{"compound": "ordered SrPb2Sb1.5As0.5", "space_group": "No. 8", "method": "r2SCAN meta-GGA", "V/N [Å3/atom]": 34}